Calculated properties

When SrOsTeO6 (P312) is calculated with DFT (r2SCAN), the unsigned on-site spin magnetic moment (Os, w/ SOC) is 1.03 μB. We ran r2SCAN+rVV10 on AsLa₂Pt (#63) and found that its nearest-neighbour La–As distance is 3.00 angstrom and its shortest Pt–Pt bond length is 3.03 angstrom. We ran r2SCAN+U on CaFe₃O₁₃P₃ (#11) and found that its elastic constant C11 is 128 GPa, its elastic constant C12 is 63.0 GPa, its elastic constant C13 is 67.6 GPa, its elastic constant C22 is 255 GPa, its elastic constant C23 is 62.5 GPa and its elastic constant C33 is 184 GPa. When RbCr4TiSe8 (C2/m) is calculated with DFT (r2SCAN), the size of the Ti NMR quadrupolar coupling CQ is 21.7 MHz and the highest nuclear quadrupole resonance frequency of titanium is 4.56 MHz.